the Ag3VTe4(100) surface [P-43m] was studied in r2SCAN+rVV10, where its surface formation energy equals 0.39 J m⁻².